Calculated properties

compound & symmetry & method & formation energy [eV per atom] \\
\hline
PrNdCo4 & Pmmm & DFT-r2SCAN & -0.01 \\